DFT results

* Si(111) with a single hydrogen atom chemisorbed on each first-layer silicon atom, etch step (*Si)GeH2(OH) + HCl(g) → *SiH + GeH2Cl(OH)(g) (HCl breaking the last Ge-Si back bond), 1.15 nm² cell: HSE06-D3(BJ)//r2SCAN+rVV10 with a CCSD(T) cluster correction (remark: r2SCAN+rVV10 missed its lab check on barriers) intrinsic activation barrier (referenced to the adsorbed reactants) 1.99 eV, TS energy relative to isolated reactants 1.62 eV, ΔE‡_rev (adsorbed products → TS) 2.16 eV